Simulation summary

One impact of a neutral 35 eV Ar atom on bare a-Al₂O₃ (normal incidence, aimed 0.1 Å from the highest Al atom, along a line passing 0.10 Å from Al 0.5 Å below the top and 1.69 Å from O at the top, slab at 0 K, depths measured down from the host's highest atom, negative above it) was studied in r2SCAN molecular dynamics (remark: one trajectory, not a mean; a learned potential made the glass), where its slab kinetic energy at 71.3 fs equals 13.62 eV, its slab kinetic energy at 95.1 fs equals 14.85 eV, its slab kinetic energy at 120.7 fs equals 11.68 eV, its slab kinetic energy at 162 fs equals 13.85 eV and its slab kinetic energy at 203.5 fs equals 13.17 eV.

Within r2SCAN+rVV10, a 6-layer WS₂ multilayer with the stacking sequence AbA CaC AbA CaC AbA BcB (site letters run upward through the stack, cations lowercase and anions uppercase) (remark: not checked against measurements) is found to have an absolute Γ-point VBM position (referenced to the vacuum above) of -5.380 eV, a share of the VBM partial charge density in layer 1 from the bottom of 3 %, a share of the VBM partial charge density in layer 2 from the bottom of 13 %, a share of the VBM partial charge density in layer 3 from the bottom of 28 %, a share of the VBM partial charge density in layer 4 from the bottom of 28 % and a share of the VBM partial charge density in layer 5 from the bottom of 22 %.

Within rev-vdW-DF2//r2SCAN+rVV10, the reaction O-Cu(hfac)* + N2H4 → O-Cu(NHNH2)* + Hhfac (co-reactant's ligand exchange; following O-H* + Cu(hfac)2 → O-Cu(hfac)* + Hhfac; the grafted Cu is bonded to one O of the surface) on α-cristobalite SiO2(101) with 4.9 single silanols per nm² (1.63 nm² cell) (remark: not checked against measurements) is found to have a reactant adsorption energy (negative if bound) of -1.45 eV, a reaction energy after desorption of the gaseous product, relative to the separated reactants of -0.07 eV, a reaction energy from separated reactants to separated products, best site found of -0.16 eV, a pre-desorption reaction energy, from separated reactants to adsorbed products of -0.26 eV and an E_des of the gaseous product of 0.19 eV.

Ca on Hf's site next to N on O's site in monoclinic HfO2 [P21/c] (charge 0, spin 1/2, on the O site with 3 Hf at a mean 2.08 Å, about C1 symmetry, nucleus: O with 1 N at 1.37 Å, 2 Hf at 2.15 to 2.16 Å and 1 Ca at 2.37 Å, 1.37 Å from the atom with the most spin) was studied in PBEsol on HSE06 geometries, where its isotropic ¹⁷O HFCC equals -7.32 MHz, its A_dip(¹⁷O) (A∥ = A_iso + 2A_dip) equals -32.4 MHz, its e²qQ/h for ¹⁷O equals -9.18 MHz and its spin-up minus spin-down electron count in the atom's Voronoi cell equals 0.191 electrons.

The N-P pair (interstitial N and P on Ru's site) in Ru [P63/mmc] (96-site supercell, 4.45 Å apart, sharing 1 host neighbour, N beside 6 Ru) was studied in PBEsol on rescaled r2SCAN geometries (remark: not checked against measurements; the interaction reaches far, so further shells and periodic images may matter), where its binding energy of the complex (positive if association is favoured) equals 0.118 eV.

Within PBEsol ΔSCF on r2SCAN+rVV10 geometries, a surface N atom (bonded to 2 H and 2 Si; donating 2 H bonds to N; 1.4 Å below the adsorbate-free surface's top heavy atom) beside the adsorbed product of the step N-WCl4* + N2H4 → N-WCl3(NHNH2)* + HCl (earlier: WCl5 binds at N-H and loses Cl as HCl) on β-Si3N4(0001) with 6.0 NH2 and 6.0 NH per nm² (coverage 0.67 per nm²) (remark: its lab check passed, but had no case like this; the product may have lower forms) is found to have a BE(N 1s) relative to E_vac of the surface prior to adsorption (single-line experimental calibration) of 402.80 eV and a N 1s relative binding energy (substrate line set to zero) of 2.25 eV.

interstitial H near the interface of HfO2/SiO2 on Si(110) (1.8 Å into the amorphous SiO2 from interface 1, the upper (110) face of Si against SiO2, bonded to 1 O at charge +1, bonded to 1 Hf + 1 Si at charge -1) was studied in HISS (remark: one site in one model; the H stays a proton, with its electrons on the stack's own atoms; its depth differs with its charge; the same calculation in HSE06 missed its lab check), where its disproportionation energy U_eff for 2 D^q → D^(q+1) + D^(q−1), q = 0 equals -1.25 eV.

C interstitial near the amorphous HfO₂/amorphous InGaZn₄O₇ interface (4.3 Å into the amorphous HfO2 from interface 1, bonded to 3 O at charge +4, bonded to 1 Hf + 2 O at charge +2) was studied in TASK (remark: one site in one model; a metastable level in HSE06; includes a wider rearrangement of the stack; not converged with the cell's size; the same calculation in HSE06 missed its lab check), where its +3/+2 trap level above the valence band edge of amorphous InGaZn₄O₇ equals 1.50 eV.

the gas-phase reaction TiCp(OMe)3 → Ti(OMe)3 + Cp was studied in a collision-limit estimate on ωB97M-V//PBE0-D3(BJ) (remark: not checked against measurements; unsure, as CCSD(T) disagrees), where its log10(k∞,max/s⁻¹) at 200 °C equals -9.6, its log10(k∞,max/s⁻¹) at 300 °C equals -4.3 and its log10(k∞,max/s⁻¹) at 400 °C equals -0.6.

An O atom (bonded to 2 In and 1 Ga; 3.67 Å from the defect) at an O vacancy (charge +2; the missing O was bonded to 1 In and 2 Ga; nearest metals In at 2.3 Å, Ga at 2.3 Å, Ga at 2.4 Å, In at 2.9 Å and In at 3.4 Å) in amorphous indium gallium zinc oxide with an atomic ratio of In:Ga:Zn = 3:2:1 was studied in r2SCAN (remark: not checked against measurements; a learned potential made the glass; includes a lasting rearrangement of the glass; without the cell's charged background, about 0.2 eV higher per unit of positive charge; with the core hole its sign may differ), where its initial-state O 1s core-level binding energy shift relative to the O average in the defect-free film equals 0.03 eV and its initial-state contribution to the O 1s binding energy shift, referenced to the same atom with no defect present equals -0.05 eV.

Within r2SCAN, a-In-Al-Zn-O (In:Al:Zn = 3:1:2) containing an H_i defect (q = +1, hydroxyl site: O coordinated by In (2.23 Å), In (2.26 Å), In (2.44 Å), next O 1.9 Å away from H) (remark: a learned potential made the glass; this method's wavenumbers just missed their lab check) is found to have a calculated harmonic O-H stretch frequency of 3502 1/cm, an O–H distance of 0.977 angstrom and a net Bader charge of H of 0.59 e.

Within ωB97M-V//ωB97X-D3(BJ), the gas-phase reaction SiF₂I₂ + HI → SiFI₃ + HF (remark: this method missed its lab check on activation energies) is found to have a ΔH‡ (298 K, singlet path, vs. separated reactants) of 171.5 kJ/mol.

Within PBEsol, the band of the Ga-Cl stretch of Cl bonded to Ga (one mode per cell) at the reacting site after the step MoO2Cl2 → MoO2Cl* + Cl* on bare GaN(10-10) (1.0 nm² cell) (remark: the product may have lower forms) is found to have a mean length of the bonds involved in the stretch of 2.153 angstrom.

A vanadium-on-Zn substitution in indium gallium zinc oxide [R3m, no. 160] (ordered host, defect charge +1, spin moment 2 μB per defect, carrier scattering of phonons omitted, defect density 1E20/cm³, direction-averaged) was studied in r2SCAN + T-matrix and Boltzmann transport (remark: this method missed its lab check on dopants that give free carriers; the defect's scattering is probably a little low; leaves out scattering by the defect's spin or reorientation; the real, disordered material conducts heat much less well; probably a little high, from the phonon mesh), where its decrease in the lattice contribution to the thermal conductivity at room temperature equals 5.0 % and its Δ(1/κ) at room temperature equals 2.2 m K/kW.

Within transition-state theory on rev-vdW-DF2 on r2SCAN+rVV10 geometries, one P atom on freestanding h-BN monolayer with a V_B defect having its 3 rim sites occupied by substitutional O (remark: not checked against measurements; bonds of the sheet break open; the atom probably desorbs more easily than it passes; assumes that the spin changes freely; rough, by a factor of ten or more; no tunnelling) is found to have a log10 of the rate constant in s⁻¹ for crossing the barrier through the sheet from the landing site at 25 °C of -22.7 and a log10 of the rate constant in s⁻¹ for crossing the barrier through the sheet from the landing site at 400 °C of -4.3.

A C atom (bonded to 3 H and C; one of 6 alike) of intact adsorbed W(NtBu)2(NMe2)2 on clean Mo(110) (coverage 0.65 × 10¹⁴ cm⁻²) was studied in RPBE ΔSCF on r2SCAN+rVV10 geometries (remark: its lab check passed, but had no case like this; partly dissociated, with a bond stretched by over 18%; at best metastable, as a reacted form is lower), where its C 1s core-level binding energy (CLBE, Fermi-level reference, aligned to one measured peak) equals 284.46 eV.

A pair made of a Cl-on-Se substitution and a Se vacancy in 2H-tungsten diselenide (2H polytype, at the measured lattice, charge -1, Cs symmetry, atom: the defect's Cl, with 3 W as neighbours) was studied in RPBE, where its highest local vibrational mode (LVM) frequency with only this atom allowed to move equals 274 1/cm.

Within LAK on r2SCAN geometries, a metal with a share of the trapped electrons at an O vacancy (charge 0) in non-crystalline In-Zn oxide of metal composition In:Zn = 5:1 (remark: such values missed their lab check, which had only other elements; a learned potential made the glass; most sites may ionize in a larger cell; some sites aren't minima in HSE06; some sites include a lasting rearrangement of the glass) is found to have a mean absolute ¹¹⁵In NQCC (C_Q) for 33 sites occupied by In of 218 MHz, a smallest ¹¹⁵In NMR quadrupolar coupling magnitude C_Q among 33 sites where the atom in question is indium of 76 MHz, a ¹¹⁵In nuclear quadrupole coupling constant C_Q (absolute value, maximum over 33 indium sites) of 451 MHz, a 1σ spread in the magnitude of C_Q(¹¹⁵In) across 33 In sites of 81 MHz, an average absolute ¹¹⁵In quadrupole coupling constant C_Q for the 9 sites where In is bonded to 3 O of 257 MHz and an average absolute ¹¹⁵In quadrupole coupling constant C_Q for the 17 sites where In is bonded to 4 O of 193 MHz.

Within r2SCAN on HSE06 geometries, a pair made of a Ti-on-Zr substitution and the F interstitial in monoclinic zirconia [P2₁/c, no. 14] (charge -2, spin 1/2, about C1 symmetry, nucleus: Zr with 7 O at 2.08 to 2.25 Å, 3.39 Å from the atom with the most spin) is found to have a spin-up minus spin-down electron count in the atom's Voronoi cell of 0.007 electrons.

a 4-layer GaS slab in the AbbA/BccB/CbbC/BaaB stacking order (site letters run upward through the stack, cations lowercase and anions uppercase) was studied in rev-vdW-DF2 with spin-orbit coupling (remark: not checked against measurements), where its contribution of layer 1 from the bottom to the conduction band minimum equals 22 %, its contribution of layer 2 from the bottom to the conduction band minimum equals 32 %, its contribution of layer 3 from the bottom to the conduction band minimum equals 29 % and its contribution of layer 4 from the bottom to the conduction band minimum equals 17 %.

Within HSE06, a pair made of Sb at a substitutional site and the F interstitial in silicon (spin-polarized, total moment 0 μB at charge state +2 and 1 μB at charge state +1) (remark: one charge is never the lowest (negative U); the pair isn't bound at some charges; such barriers missed their lab check, and real ones can be far lower) is found to have a hole capture barrier Eb (classical, CCD, initial charge state q = +1) of 0.15 eV.

Within r2SCAN ΔSCF, a Zn atom (with a share of the trapped electrons; neighbours O at 1.97, 2.00 and 2.01 Å; nearest metal In at 2.65 Å; 2.88 Å from the defect) at an O vacancy holding one H (charge -1; as H on metal; the missing O was bonded to 1 Ga and 3 Zn; nearest metals Ga at 1.8 Å, Zn at 1.9 Å, Zn at 2.5 Å, Zn at 2.9 Å and Zn at 3.3 Å) in amorphous indium gallium zinc oxide with an atomic ratio of In:Ga:Zn = 2:1:3 (remark: not checked against measurements; a learned potential made the glass; it may ionize in a larger cell; metals trap two of the electrons, and in HSE06 such forms are almost never as stable as charge +1; without the cell's charged background, about 0.2 eV higher per unit of positive charge) is found to have a Zn 2p binding energy relative to the average for zinc in the defect-free film of -0.40 eV.

Within r2SCAN molecular dynamics, the recoil ejection of SiF3 from the surface of Si₀.₅Ge₀.₅(100)(2×1) with one H at each end of every dimer, after taking up 4.9 × 10¹⁴ HF/cm² (kick along the outward normal to the group SiF3 as a whole, which has 1 Si-Ge bond to the surface and whose Si lies 1.44 Å below the highest atom, 1.22 nm² cell at 0 K, one trajectory after a recoil of 4.797 eV, the departing fragment being the kicked atoms with any ligands that hung on them, less any that have broken away) (remark: may be off, as the trajectory didn't conserve energy well) is found to have a peak retarding force on the leaving fragment of 1.87 eV/Å and a fragment rise at F_max of 2.66 angstrom.

The reaction Ga-O + H2 → Ga-H + H-O of one molecule with one Ga-O bond in Ga₂O₃ with an amorphous structure (for the bond with the lowest-lying transition state identified) was studied in rev-vdW-DF2 on r2SCAN+rVV10 geometries (remark: barely checked against measurements; a learned potential made the glass; probably about 0.2 eV too low, to judge by coupled cluster on molecules; the search is unsure in glasses with a metal; reducing the cations instead may be far more favourable), where its barrier height from the molecule's lowest-energy configuration adjacent to the bond equals 0.43 eV.